Computed values

dried amorphous SiO2, with strained, exposed Si and 1.4 free OH per nm², F atom (bonded to C; one of 3 alike) of intact adsorbed CF3COOH, coverage 0.69 per nm² by r2SCAN+rVV10 (remark: one small patch, and a learned potential made the glass; the surface is metastable, as it has a lower form; at best metastable, as a reacted form is lower) => bonded F–C distance 1.33 Å, height above the topmost non-hydrogen atom of the adsorbate-free surface 2.7 Å
clean Ir(111) surface, F atom (bonded to C; one of 6 alike) of intact adsorbed hexafluorobutadiene, areal coverage of 0.98 per square nanometer by r2SCAN+rVV10 => bonded F–C distance 1.35 Å, height above the topmost non-hydrogen atom of the adsorbate-free surface 3.0 Å